Calculated properties

| crystal | symmetry | experiment | functional | remark | result |
|---|---|---|---|---|---|
| WMoF6 | R-3 | - | HSE06 | - | optical permittivity ε_opt 2.75; index of refraction 1.66; optical birefringence 0.051; electronic zero-frequency reflectivity R(0) 0.061; electronic part of the polarisability (αel) 10.0 Å³ per formula unit |
| orthorhombic Cs2Te | #62 | - | HSE06 | - | optical permittivity ε_opt 4.05; index of refraction 2.01; optical birefringence 0.052; electronic zero-frequency reflectivity R(0) 0.113; electronic part of the polarisability (αel) 17.5 Å³ per formula unit |
| hexagonal La2O2(CN2) | #194 | - | HSE06 | - | optical permittivity ε_opt 3.75; index of refraction 1.94; optical birefringence 0.287; electronic zero-frequency reflectivity R(0) 0.102; electronic part of the polarisability (αel) 13.3 Å³ per formula unit |
| sphalerite (ZnS) | - | electronic permittivity 5.13 (cubic), refractive index 2.25 (zincblende, at 10600 nm); ZnS (wurtzite, P63mc): size of the birefringence 0.02 | HSE06 | - | optical permittivity ε_opt 5.14; index of refraction 2.27; optical birefringence 0.000; electronic zero-frequency reflectivity R(0) 0.150; electronic part of the polarisability (αel) 5.42 Å³ per formula unit |
| triclinic Y2V2O7 | #2 | - | r2SCAN+U and HSE06 | - | optical permittivity ε_opt 4.41; ionic contribution to the dielectric constant 8.45; index of refraction 2.10; optical birefringence 0.521; electronic zero-frequency reflectivity R(0) 0.126; electronic part of the polarisability (αel) 20.3 Å³ per formula unit |
| Zn2MnTaO6 | P1 | - | HSE06 | - | optical permittivity ε_opt 4.82; index of refraction 2.19; optical birefringence 0.153; electronic zero-frequency reflectivity R(0) 0.140; electronic part of the polarisability (αel) 14.4 Å³ per formula unit |
| monoclinic La2MgMoO6 | #14 | - | r2SCAN+U and HSE06 | - | optical permittivity ε_opt 4.60; ionic contribution to the dielectric constant 18.8; index of refraction 2.14; optical birefringence 0.024; electronic zero-frequency reflectivity R(0) 0.132; electronic part of the polarisability (αel) 16.6 Å³ per formula unit |
| monoclinic BaInTaO5 | #15 | - | r2SCAN | - | optical permittivity ε_opt 4.10; ionic contribution to the dielectric constant 35.7; index of refraction 2.02; optical birefringence 0.063; electronic zero-frequency reflectivity R(0) 0.115; electronic part of the polarisability (αel) 15.2 Å³ per formula unit |
| hexagonal Al5C3N | #194 | - | HSE06 | - | optical permittivity ε_opt 6.39; index of refraction 2.53; optical birefringence 0.125; electronic zero-frequency reflectivity R(0) 0.187; electronic part of the polarisability (αel) 15.3 Å³ per formula unit |
| RbCr(C2O4)2·2H2O | C2/m | - | r2SCAN+U and HSE06 | - | optical permittivity ε_opt 2.33; ionic contribution to the dielectric constant 2.01; index of refraction 1.53; optical birefringence 0.246; electronic zero-frequency reflectivity R(0) 0.043; electronic part of the polarisability (αel) 17.9 Å³ per formula unit |
| tetragonal Sr2SiO3Cl2 | #87 | - | HSE06 | - | optical permittivity ε_opt 2.80; index of refraction 1.67; optical birefringence 0.024; electronic zero-frequency reflectivity R(0) 0.064; electronic part of the polarisability (αel) 13.4 Å³ per formula unit |
| YVO3 | C2/c | - | HSE06 | - | optical permittivity ε_opt 4.69; index of refraction 2.17; optical birefringence 0.062; electronic zero-frequency reflectivity R(0) 0.136; electronic part of the polarisability (αel) 7.53 Å³ per formula unit |
| Cs2HgI4 | P21/m | - | HSE06 | - | optical permittivity ε_opt 3.49; index of refraction 1.87; optical birefringence 0.058; electronic zero-frequency reflectivity R(0) 0.092; electronic part of the polarisability (αel) 35.8 Å³ per formula unit |
| hexagonal Ba6Y2Ti4O17 | #194 | - | r2SCAN | has imaginary modes | optical permittivity ε_opt 4.12; index of refraction 2.03; optical birefringence 0.049; electronic zero-frequency reflectivity R(0) 0.116; electronic part of the polarisability (αel) 55.2 Å³ per formula unit; frequency of the highest polar LO mode 894 1/cm |
| rhombohedral NaZn4As3 | #166 | - | r2SCAN | - | optical permittivity ε_opt 12.0; ionic contribution to the dielectric constant 22.0; index of refraction 3.46; optical birefringence 0.653; electronic zero-frequency reflectivity R(0) 0.305; electronic part of the polarisability (αel) 30.3 Å³ per formula unit |
| tetragonal Zr4O5N2 | #108 | - | r2SCAN | - | optical permittivity ε_opt 5.98; ionic contribution to the dielectric constant 20.9; index of refraction 2.44; optical birefringence 0.002; electronic zero-frequency reflectivity R(0) 0.176; electronic part of the polarisability (αel) 19.6 Å³ per formula unit |